r²SCAN run on monoclinic HfZrO₄ (hafnium zirconate) (space group Pc), V_Zr, -4 charge state, polar o-phase, Hf and Zr ordered on alternate (001) planes (remark: such values missed their lab check) finished: initial-state O 1s core-level binding energy shift relative to the pristine crystal for an atom 2.5 Å from the defect center (higher value of 2 inequivalent site types at that distance) = -1.08 eV, defect-induced change in the 1s binding energy of one oxygen atom 3.3 Å from the center of the defect (initial-state model, relative to the perfect crystal) = -0.57 eV, O 1s ΔBE (initial state, defective minus perfect crystal, 2-atom average at 3.5 Å from the defect center) = -0.56 eV